H/GaN(000-1), with the reaction site excluded from the H coverage, reaction C2H5* + H* → C2H6(g) (recombinative desorption) at two neighbouring top atoms (N-C2H5 and N-H), three-quarters of the surface atoms H-terminated, A = 1.05 nm² per cell
functional: r²SCAN+rVV10
remark: its electronic state is in doubt
Bader charge of the reacting H atom at the transition state: 0.23 e
Bader charge of the reacting C atom at the transition state: -0.08 e